{"compound": "(100)-oriented Mn2Al2Si surface", "space_group": "P4/nmm", "method": "r²SCAN", "work function [eV]": 4.62}
{"compound": "(110)-oriented Y2Zn surface", "space_group": "Pnma", "method": "r²SCAN", "work function [eV]": 3.15}
{"compound": "(10-14)-oriented YHfN2 surface", "space_group": "R-3m", "method": "r²SCAN", "work function [eV]": 1.61}
{"compound": "ScW2N4", "space_group": "P-3m1", "system": "(0001) surface", "method": "r²SCAN", "work function [eV]": 7.21}
{"compound": "Heusler Fe2TiSn", "space_group": "Fm-3m", "system": "(210) surface", "method": "r²SCAN+rVV10", "work function [eV]": 3.62}
{"compound": "Li2Ti7N8", "space_group": "P-3m1", "system": "(0001) surface", "method": "r²SCAN", "work function [eV]": 2.66}
{"compound": "(110)-oriented Li2NiGe surface", "space_group": "F-43m", "system": "NM calculation", "method": "r²SCAN", "work function [eV]": 3.78}
{"compound": "NaYPd6B", "space_group": "F-43m", "system": "(110) surface", "method": "r²SCAN", "work function [eV]": 3.93}
{"compound": "(110)-oriented MgPdTe surface", "space_group": "F-43m", "method": "r²SCAN", "work function [eV]": 3.93}
{"compound": "(11-20)-oriented Ti2Mo3N6 surface", "space_group": "P63/mcm", "method": "r²SCAN", "work function [eV]": 3.93}
{"compound": "(001)-oriented Ta3Au surface", "space_group": "P4/nmm", "method": "r²SCAN", "work function [eV]": 4.84}
{"compound": "(0001)-oriented NaY2S3 surface", "space_group": "P63/mmc", "method": "r²SCAN", "work function [eV]": 1.64}
{"compound": "(0001)-oriented Li2PtAl2 surface", "space_group": "R-3m", "method": "r²SCAN", "work function [eV]": 2.62}
{"compound": "(112)-oriented NiPd4 surface", "space_group": "I4/m", "method": "r²SCAN", "work function [eV]": 4.73}
{"compound": "(100)-oriented SmPt4In surface", "space_group": "F-43m", "method": "r²SCAN", "work function [eV]": 3.57}
{"compound": "Au4Al3", "space_group": "I4/mmm", "system": "(112) surface", "method": "r²SCAN", "work function [eV]": 4.66}
{"compound": "(021)-oriented Zr3AlGe2Si3 surface", "space_group": "Cmcm", "method": "r²SCAN", "work function [eV]": 4.34}
{"compound": "(001)-oriented Zr2TiN surface", "space_group": "Immm", "method": "r²SCAN", "work function [eV]": 3.21}
{"compound": "(100)-oriented Zr3Al surface", "space_group": "I4/mmm", "method": "r²SCAN", "work function [eV]": 3.75}
{"compound": "(103)-oriented CaPt2Al2 surface", "space_group": "I4/mmm", "method": "r²SCAN", "work function [eV]": 4.08}
{"compound": "(211)-oriented MgPt3 surface", "space_group": "Pm-3m", "method": "r²SCAN", "work function [eV]": 4.70}
{"compound": "BaTaO3", "space_group": "Pm-3m", "system": "(111) surface", "method": "r²SCAN", "work function [eV]": 2.44}
{"compound": "NiCu4Ge", "space_group": "P21/m", "system": "(100) surface, no spin", "method": "r²SCAN", "work function [eV]": 4.75}
{"compound": "(110)-oriented Ti2MoBe surface", "space_group": "P4/mmm", "method": "r²SCAN", "work function [eV]": 4.51}